DFT results

formula & space group & case & experiment & theory & remark & result \\
\hline
SrB2S4 & R-3 & holes & - & HSE06+SOC & - & maximum S²σ/τ at 300 K 14 ×10¹⁰ W/(m K² s); maximum S²σ/τ at 600 K 21 ×10¹⁰ W/(m K² s); maximum S²σ/τ at 900 K 23 ×10¹⁰ W/(m K² s) \\
PbTiO3 & P21/m & at a temperature of 300 K & - & r2SCAN & - & median v_g (heat carriers, lowest-κ direction) 1.4 km/s; median phonon lifetime (heat-carrying modes, minimum-κ direction) 7.8 ps \\
KSr4(BO3)3 & Ama2 & - & - & r2SCAN & - & maximum squared thickness-shear coupling factor 0.6 %; highest e_31,f under substrate clamping 0.22 C/m²; energy harvesting figure of merit in the optimum orientation 0.55 GPa \\
GeTe & Pmmn & - & GeTe (R3m): electronic permittivity 36 (295 K), refractive index 6 (polycrystal, 298 K, zero-frequency limit, electronic part only) & HSE06 & - & ε_∞ 47.4; real part of the refractive index 6.88; birefringence δ 1.899; reflectance R (hν < E_g) 0.557; electronic polarisability 12.0 Å³ per formula unit \\
SmNbO4 & C2/c & holes & - & r2SCAN+SOC & - & S (900 K, doping 1e+18 cm⁻³) 814 μV/K; S (900 K, doping 1e+19 cm⁻³) 616 μV/K; S (900 K, doping 1e+20 cm⁻³) 418 μV/K; S (900 K, doping 1e+21 cm⁻³) 228 μV/K \\
spinel ZnFe2O4 & Fd-3m & at 300 K & thermal conductivity 6.28 W/(m K) (spinel, 298 K, approximate) & r2SCAN+U & - & κ_lat 20 W/(m·K); κ_L (isotopically pure) 20 W/(m·K); polycrystalline lattice thermal conductivity (100 nm grain size) 8.3 W/(m·K); phononic thermal diffusivity 6.6 mm²/s; C_V/V 2.99 MJ/(m³ K); specific-heat-weighted anharmonic phonon linewidth in percent of frequency 1.9 \\
NiAs-type PtSb & P63/mmc & - & - & r2SCAN & without LO-TO splitting & highest optical phonon frequency at Γ 179 cm⁻¹ \\
KMgBO3 & P213 & - & - & r2SCAN & - & ΔE_f -2.63 eV atom⁻¹ \\
monoclinic SrIrO3 & - & - & - & r2SCAN & In frozen waves, with the same functional and other k-points, the mode nearest to the one at 12 cm⁻¹ lies at 46, so that frequency is doubtful & percentage change in lattice constant a for a volume change of 1% 0.46; Δb/b (%) per 1% ΔV/V 0.13; % change in c per 1% change in cell volume 0.40 \\
MnSeS & R3m & - & - & r2SCAN+rVV10 & - & percentage change in lattice constant a for a volume change of 1% 0.14; % change in c per 1% change in cell volume 0.71 \\
C20H12FeN8Pt & P-1 & holes & - & r2SCAN+SOC & - & S (300 K, doping 1e+18 cm⁻³) 633 μV/K; S (300 K, doping 1e+19 cm⁻³) 436 μV/K; S (300 K, doping 1e+20 cm⁻³) 244 μV/K; S (300 K, doping 1e+21 cm⁻³) 95 μV/K \\
CaIn2 & P63/mmc & - & - & r2SCAN+SOC & The undoped crystal's own electrons and holes change the coefficient by 10 μV/K or more up to 10²⁰ per cm³ at 300 K, up to 10²¹ at 600 K and up to 10²¹ at 900 K, and the second set's often at heavier doping and lower temperature too. Those values, of which some even have their sign reversed, hang on the overlap, and on giving electrons and holes the same relaxation time. r2SCAN can close a real gap. HSE06 gives these bands no gap & Seebeck coefficient S of the undoped material at 300 K -14 μV/K; Seebeck coefficient S of the undoped material at 600 K -28 μV/K; Seebeck coefficient S of the undoped material at 900 K -38 μV/K \\
ScBr3 & R-3 & at a temperature of 300 K & - & r2SCAN+rVV10 & - & upper cut-off frequency enclosing 50% of the integrated spectral thermal conductivity κ(ω) 35 cm⁻¹; upper cut-off frequency enclosing 90% of the integrated spectral thermal conductivity κ(ω) 103 cm⁻¹ \\
AuCu3-type ScIn3 & - & - & - & r2SCAN & - & ħω_p 6.3 eV; root-mean-square Fermi velocity 0.79 ×10⁶ m/s; spin-summed density of states at the Fermi energy 0.55 per eV per atom; total e–ph coupling constant 0.56; transport electron-phonon coupling constant 0.55; phonon energy at which the cumulative transport electron-phonon coupling reaches half its total 13 meV \\
CaYO(BO3) & Pnma & - & - & r2SCAN & - & specific isochoric heat capacity c_v at T = 298 K 0.597 J/g·K \\
ScHBrCl & P63mc & at a temperature of 300 K & - & r2SCAN+rVV10 & - & lattice thermal conductivity along the a axis 14 W/(m·K); LTC along the b-axis 14 W/(m·K); phonon thermal conductivity parallel to c 1.4 W/(m·K) \\